DFT results

Within DD-RSH-CAM, Mg2MnI3Br3 (P1) is found to have a largest single-site spin moment (m_max) of 4.753 μ_B. Nb2RuSi2 (P4/mbm) was studied in PET-MAD-S 1.6 (machine-learned potential), where its volume per atom equals 14.9 Å^3/atom. Neutral In_Cr in CrIn2Se4 (Imma) (28-atom supercell, referenced to the pure elements) was studied in DFT (PBEsol), where its defect formation enthalpy ΔHf equals 0.09 eV. Within r2SCAN meta-GGA, MgScAu2Si2 (P-6m2) is found to have an a-axis length of 4.189 Å, a c of 6.900 Å, a ρ_calc of 8.223 g cm⁻³, a mean nearest-neighbour (NN) spacing of 2.596 Å and a shortest interatomic distance of 2.489 Å.